First-principles data

Crystal & Space group & Method & Result & measured \\
\hline
TiCr2Ta3C6 & P3 & SevenNet-0 (machine-learned potential) & elastic stiffness coefficient c$_{44}$ 46.64 GPa; Voigt-Reuss-Hill Poisson ratio ν$_{VRH}$ 0.393; polycrystalline longitudinal sound velocity 5.120 km/s; polycrystalline transverse sound velocity 2.153 km/s; Debye temperature (elastic) 325.6 K & - \\
rhombohedral Hg$_{2}$SSe & R$\bar{3}$m & MACE-MPA-0 (machine-learned potential) & elastic stiffness coefficient c$_{44}$ 17.77 GPa; Voigt-Reuss-Hill Poisson ratio ν$_{VRH}$ 0.362; polycrystalline longitudinal sound velocity 3.034 km/s; polycrystalline transverse sound velocity 1.411 km/s; Debye temperature (elastic) 165.7 K & - \\
Cu & Fm-3m & rev-vdW-DF2 & elastic stiffness coefficient c$_{44}$ 80.83 GPa; Voigt-Reuss-Hill Poisson ratio ν$_{VRH}$ 0.342; polycrystalline longitudinal sound velocity 4.908 km/s; polycrystalline transverse sound velocity 2.404 km/s; Debye temperature (elastic) 354.2 K & C44 75.1 GPa (fcc, single crystal, 298 K), Poisson's ratio 0.343 (A1 (fcc)), longitudinal speed of sound 4.7 km/s (polycrystal, 293 K), transverse speed of sound 2.25 km/s (torsion wave in bar), Debye temperature 343 K (fcc) \\
rhombohedral CrCo$_{3}$ & R$\bar{3}$m & PET-OMat-S (machine-learned potential) & elastic stiffness coefficient c$_{44}$ 89.27 GPa; Voigt-Reuss-Hill Poisson ratio ν$_{VRH}$ 0.258; polycrystalline longitudinal sound velocity 5.721 km/s; polycrystalline transverse sound velocity 3.269 km/s; Debye temperature (elastic) 488.6 K & - \\
trigonal Hg$_{4}$Zn$_{4}$S$_{3}$Te$_{5}$ & P3m1 & Stillinger-Weber (force field) & elastic stiffness coefficient c$_{44}$ 18.26 GPa; Voigt-Reuss-Hill Poisson ratio ν$_{VRH}$ 0.361; polycrystalline longitudinal sound velocity 3.573 km/s; polycrystalline transverse sound velocity 1.665 km/s; Debye temperature (elastic) 185.8 K & - \\
hexagonal CrFeB$_{4}$ & P$\bar{6}$m2 & PET-OMat-S (machine-learned potential) & elastic stiffness coefficient c$_{44}$ 247.9 GPa & - \\
trigonal CsAu$_{3}$NI & P3m1 & PET-OMAD-S (machine-learned potential) & elastic stiffness coefficient c$_{44}$ 6.89 GPa & - \\
Cs3SbAsCl9 & No. 156 & PET-OMat-S (machine-learned potential) & elastic stiffness coefficient c$_{44}$ 5.25 GPa; Voigt-Reuss-Hill Poisson ratio ν$_{VRH}$ 0.268; polycrystalline longitudinal sound velocity 2.317 km/s; polycrystalline transverse sound velocity 1.305 km/s; Debye temperature (elastic) 132.9 K & - \\